Computed values

rhombohedral Tl2BaSe2 (thallium barium selenide) [R-3m, No. 166] / DD-r²SCANH with spin-orbit coupling / computed E_gap: 2.1 eV